Computed values

Calculations on AgScCaSrTe$_4$ in P2/m, no. 10 with r2SCAN (remark: doubtful: the cell and its end members may not have kept one structure) yield an energy of mixing from Ca2ScAgTe4 and Sr2ScAgTe4 in the P2/m structure of -14.23 meV/atom.